Simulation summary

Al substituting for Hf (Al_Hf) in m-HfO2 (charge state -1, C1 symmetry) was studied in r2SCAN, where its mean Al–O distance (defect Al to 2 O neighbours) equals 1.891 Å and its total spin magnetic moment equals 0 μB.